Calculated properties

| Formula | Space group | Case | Functional | Mean distance from C to 2 Hf neighbours (for the defect's C) [Å] | Net spin moment [μB] |
|---|---|---|---|---|---|
| monoclinic HfZrO$_4$ | Pc, monoclinic | C replacing O, polar orthorhombic phase, Hf and Zr in alternate (001) planes, charge -2, at a 4-fold site of O, C1 symmetry | r2SCAN | 2.118 | 0 |